Calculated properties

SrMgCuGa [R3m]; r2SCAN+SOC (remark: doubtful); Fermi velocity averaged over the Fermi surface 5.408 10⁵ m/s
Ti3Sn2S5Se5 [P3m1], under 8 GPa; HSE06+D3(BJ); electronic density of states near the Fermi level (within about 0.4 eV) 0.132 states/eV per atom